Calculations on rutile-type SiO2 with r²SCAN (remark: doubtful: it includes the strain energy of another functional's geometry) yield a relative total energy (P3121 phase taken as zero) of 135.0 meV/atom. With AM05, we obtain for Te (#148) (remark: doubtful: it includes the strain energy of another functional's geometry) a relative total energy (P3121 phase taken as zero) of 21.69 meV/atom.